DFT results

Within DFT-PBEsol, CsAuO (space group Cmcm) (remark: without LO-TO splitting) is found to have a top optical phonon of 530 cm-1.